W2V2STe7 in P3m1, -2% biaxial strain in the (0001) plane by r²SCAN+rVV10 → strain normal to the (0001) plane 0.949 %